First-principles data

Calculations on SnAuNb$_{3}$ (P2$_{1}$/m) with DFT (r2SCAN) yield a plasma energy of 2.53 eV, an RMS Fermi velocity of 2.93 ×10⁵ m/s, a ρ$_{0}$ × λ of 24.0 ×10⁻¹⁶ Ω m², a minimum plasma frequency of 2.12 eV, a largest principal plasma frequency of 2.83 eV and a figure of merit ρλ along the optimal transport axis of 19.1 ×10⁻¹⁶ Ω m².
Calculations on AuCa$_{2}$SrBa (P4/mmm) with DFT (r2SCAN) yield a plasma energy of 2.88 eV, an RMS Fermi velocity of 4.41 ×10⁵ m/s, a ρ$_{0}$ × λ of 27.7 ×10⁻¹⁶ Ω m², a minimum plasma frequency of 2.69 eV, a largest principal plasma frequency of 3.22 eV and a figure of merit ρλ along the optimal transport axis of 21.2 ×10⁻¹⁶ Ω m².
Calculations on Sn$_{3}$Ga$_{2}$Sr$_{2}$ (C2/m) with DFT (r2SCAN) yield a plasma energy of 3.95 eV, an RMS Fermi velocity of 7.28 ×10⁵ m/s, a ρ$_{0}$ × λ of 25.6 ×10⁻¹⁶ Ω m², a minimum plasma frequency of 2.18 eV, a largest principal plasma frequency of 5.25 eV and a figure of merit ρλ along the optimal transport axis of 16.2 ×10⁻¹⁶ Ω m².
With DFT (r2SCAN), we obtain for In$_{2}$Mg$_{6}$Sr (P4/mmm) a plasma energy of 5.44 eV, an RMS Fermi velocity of 8.74 ×10⁵ m/s, a ρ$_{0}$ × λ of 15.1 ×10⁻¹⁶ Ω m², a minimum plasma frequency of 5.29 eV, a largest principal plasma frequency of 5.72 eV and a figure of merit ρλ along the optimal transport axis of 13.8 ×10⁻¹⁶ Ω m².
Calculations on ordered Hf$_{0.5}$Ti$_{1.5}$As (I4mm) with DFT (r2SCAN) yield a plasma energy of 3.59 eV, an RMS Fermi velocity of 4.12 ×10⁵ m/s, a ρ$_{0}$ × λ of 16.2 ×10⁻¹⁶ Ω m², a minimum plasma frequency of 2.09 eV, a largest principal plasma frequency of 4.15 eV and a figure of merit ρλ along the optimal transport axis of 12.4 ×10⁻¹⁶ Ω m².
Calculations on HoIr2Si2 (I4/mmm) with DFT (r2SCAN) yield a plasma energy of 4.52 eV, an RMS Fermi velocity of 5.84 ×10⁵ m/s, a ρ$_{0}$ × λ of 16.5 ×10⁻¹⁶ Ω m², a minimum plasma frequency of 3.92 eV, a largest principal plasma frequency of 5.53 eV and a figure of merit ρλ along the optimal transport axis of 11.9 ×10⁻¹⁶ Ω m².
With DFT (r2SCAN), we obtain for Ru$_{2}$NpSi$_{2}$ (I4/mmm) a plasma energy of 3.48 eV, an RMS Fermi velocity of 3.85 ×10⁵ m/s, a ρ$_{0}$ × λ of 17.2 ×10⁻¹⁶ Ω m², a minimum plasma frequency of 2.78 eV, a largest principal plasma frequency of 4.57 eV and a figure of merit ρλ along the optimal transport axis of 10.6 ×10⁻¹⁶ Ω m².
Calculations on InCuRhCa$_{2}$ (Imm2) with DFT (r2SCAN) yield a plasma energy of 4.59 eV, an RMS Fermi velocity of 5.75 ×10⁵ m/s, a ρ$_{0}$ × λ of 14.3 ×10⁻¹⁶ Ω m², a minimum plasma frequency of 3.54 eV, a largest principal plasma frequency of 6.13 eV and a figure of merit ρλ along the optimal transport axis of 8.94 ×10⁻¹⁶ Ω m².
With DFT (r2SCAN), we obtain for SrIr2GeSi (I4mm) a plasma energy of 4.07 eV, an RMS Fermi velocity of 7.03 ×10⁵ m/s, a ρ$_{0}$ × λ of 21.5 ×10⁻¹⁶ Ω m², a minimum plasma frequency of 3.57 eV, a largest principal plasma frequency of 4.91 eV and a figure of merit ρλ along the optimal transport axis of 16.4 ×10⁻¹⁶ Ω m².
Calculations on AlZnTa (Amm2) with DFT (r2SCAN) yield a plasma energy of 2.82 eV, an RMS Fermi velocity of 5.03 ×10⁵ m/s, a ρ$_{0}$ × λ of 32.2 ×10⁻¹⁶ Ω m², a minimum plasma frequency of 2.55 eV, a largest principal plasma frequency of 3.23 eV and a figure of merit ρλ along the optimal transport axis of 26.5 ×10⁻¹⁶ Ω m².
With DFT (r2SCAN), we obtain for Ag$_{5}$Mg$_{7}$Ba (Imm2) a plasma energy of 4.37 eV, an RMS Fermi velocity of 5.88 ×10⁵ m/s, a ρ$_{0}$ × λ of 16.8 ×10⁻¹⁶ Ω m², a minimum plasma frequency of 4.28 eV, a largest principal plasma frequency of 4.46 eV and a figure of merit ρλ along the optimal transport axis of 15.9 ×10⁻¹⁶ Ω m².
With DFT (r2SCAN), we obtain for GaIr$_{4}$Ba$_{2}$Ge$_{4}$ (Cmcm) a plasma energy of 2.36 eV, an RMS Fermi velocity of 3.73 ×10⁵ m/s, a ρ$_{0}$ × λ of 34.7 ×10⁻¹⁶ Ω m², a minimum plasma frequency of 1.57 eV, a largest principal plasma frequency of 2.67 eV and a figure of merit ρλ along the optimal transport axis of 27.6 ×10⁻¹⁶ Ω m².
Calculations on Ca2Pd4AgAs3 (P-4m2) with DFT (r2SCAN) yield a plasma energy of 4.04 eV, an RMS Fermi velocity of 4.87 ×10⁵ m/s, a ρ$_{0}$ × λ of 15.2 ×10⁻¹⁶ Ω m², a minimum plasma frequency of 3.80 eV, a largest principal plasma frequency of 4.16 eV and a figure of merit ρλ along the optimal transport axis of 14.4 ×10⁻¹⁶ Ω m².
Calculations on ZnScGe (P6$_{3}$/mmc) with DFT (r2SCAN) yield a plasma energy of 2.49 eV, an RMS Fermi velocity of 4.95 ×10⁵ m/s, a ρ$_{0}$ × λ of 40.1 ×10⁻¹⁶ Ω m², a minimum plasma frequency of 1.90 eV, a largest principal plasma frequency of 2.74 eV and a figure of merit ρλ along the optimal transport axis of 33.3 ×10⁻¹⁶ Ω m².
Calculations on Zr2VNi9 (P4/mmm) with DFT (r2SCAN) yield a plasma energy of 2.32 eV, an RMS Fermi velocity of 2.61 ×10⁵ m/s, a ρ$_{0}$ × λ of 32.4 ×10⁻¹⁶ Ω m², a minimum plasma frequency of 1.84 eV, a largest principal plasma frequency of 2.53 eV and a figure of merit ρλ along the optimal transport axis of 26.4 ×10⁻¹⁶ Ω m².
Calculations on Cu2RhO2(SeO4) (C2/c) with r2SCAN+U yield a plasma energy of 0.93 eV, an RMS Fermi velocity of 0.94 ×10⁵ m/s, a ρ$_{0}$ × λ of 57.0 ×10⁻¹⁶ Ω m², a minimum plasma frequency of 0.64 eV, a largest principal plasma frequency of 1.21 eV and a figure of merit ρλ along the optimal transport axis of 35.2 ×10⁻¹⁶ Ω m².
Calculations on SrZn2Al3 (P6/mmm) with DFT (r2SCAN) yield a plasma energy of 6.37 eV, an RMS Fermi velocity of 8.69 ×10⁵ m/s, a ρ$_{0}$ × λ of 11.1 ×10⁻¹⁶ Ω m², a minimum plasma frequency of 6.30 eV, a largest principal plasma frequency of 6.50 eV and a figure of merit ρλ along the optimal transport axis of 11.0 ×10⁻¹⁶ Ω m².
Calculations on RhTi$_{2}$Ge$_{2}$ (P4/mbm) with DFT (r2SCAN) yield a plasma energy of 1.91 eV, an RMS Fermi velocity of 2.09 ×10⁵ m/s, a ρ$_{0}$ × λ of 30.9 ×10⁻¹⁶ Ω m², a minimum plasma frequency of 1.36 eV, a largest principal plasma frequency of 2.70 eV and a figure of merit ρλ along the optimal transport axis of 15.3 ×10⁻¹⁶ Ω m².
Calculations on PrZn2Al2 (I4/mmm) with DFT (r2SCAN) yield a plasma energy of 4.90 eV, an RMS Fermi velocity of 7.97 ×10⁵ m/s, a ρ$_{0}$ × λ of 17.7 ×10⁻¹⁶ Ω m², a minimum plasma frequency of 3.81 eV, a largest principal plasma frequency of 5.35 eV and a figure of merit ρλ along the optimal transport axis of 15.8 ×10⁻¹⁶ Ω m².
Calculations on MnNbP$_{2}$ (Pnma) with DFT (r2SCAN) yield a plasma energy of 1.28 eV, an RMS Fermi velocity of 1.76 ×10⁵ m/s, a ρ$_{0}$ × λ of 57.7 ×10⁻¹⁶ Ω m², a minimum plasma frequency of 0.90 eV, a largest principal plasma frequency of 1.53 eV and a figure of merit ρλ along the optimal transport axis of 42.6 ×10⁻¹⁶ Ω m².
Calculations on TiAs$_{2}$ (C2/m) with DFT (r2SCAN) yield a plasma energy of 2.87 eV, an RMS Fermi velocity of 4.07 ×10⁵ m/s, a ρ$_{0}$ × λ of 25.9 ×10⁻¹⁶ Ω m², a minimum plasma frequency of 2.21 eV, a largest principal plasma frequency of 3.47 eV and a figure of merit ρλ along the optimal transport axis of 18.9 ×10⁻¹⁶ Ω m².
With DFT (r2SCAN), we obtain for Y$_{8}$As$_{3}$PS$_{3}$ (R$\bar{3}$m) a plasma energy of 2.88 eV, an RMS Fermi velocity of 4.02 ×10⁵ m/s, a ρ$_{0}$ × λ of 27.4 ×10⁻¹⁶ Ω m², a minimum plasma frequency of 2.86 eV, a largest principal plasma frequency of 2.89 eV and a figure of merit ρλ along the optimal transport axis of 26.5 ×10⁻¹⁶ Ω m².
With r2SCAN+rVV10, we obtain for Ni3IrTe8 (C2/m) a plasma energy of 3.25 eV, an RMS Fermi velocity of 4.72 ×10⁵ m/s, a ρ$_{0}$ × λ of 24.8 ×10⁻¹⁶ Ω m², a minimum plasma frequency of 2.88 eV, a largest principal plasma frequency of 3.56 eV and a figure of merit ρλ along the optimal transport axis of 22.3 ×10⁻¹⁶ Ω m².
With DFT (r2SCAN), we obtain for AlInSr$_{3}$Si$_{2}$ (Imm2) a plasma energy of 2.37 eV, an RMS Fermi velocity of 4.88 ×10⁵ m/s, a ρ$_{0}$ × λ of 43.9 ×10⁻¹⁶ Ω m², a minimum plasma frequency of 0.83 eV, a largest principal plasma frequency of 3.03 eV and a figure of merit ρλ along the optimal transport axis of 24.9 ×10⁻¹⁶ Ω m².